[MACE-MPA-0 (machine-learned potential)] L12-ordered Fe3Pt, biaxially strained by +2.4% in the (110) plane, cell otherwise fixed: lowest optical phonon at the zone centre (negative if imaginary) = 114.2 cm⁻¹
[PBEsol+SOC] rock-salt SnAs: density of states within about 0.2 eV of the Fermi level = 0.316 states/eV per atom, mean Fermi velocity = 14.93 10⁵ m/s
[PET-OMat-S (machine-learned potential)] PbMnF6 [R-3m]: lowest optical phonon at the zone centre (negative if imaginary) = -36.39 cm⁻¹
[rigid-ion Morse (force field)] Sc2ZnSnO6 [R3], uniaxial strain ∥ [0001]: +1%: volume = 11.6 Å³/atom